DFT results

Formula, Space group, Theory, Second-order elastic constant C11 [GPa], Second-order elastic constant C12 [GPa], Second-order elastic constant C13 [GPa], Second-order elastic constant C33 [GPa], Second-order elastic constant C44 [GPa], Second-order elastic constant C66 [GPa]
LaIrPN, P4/nmm, DFT-r2SCAN, 289, 146, 105, 385, 88.7, 148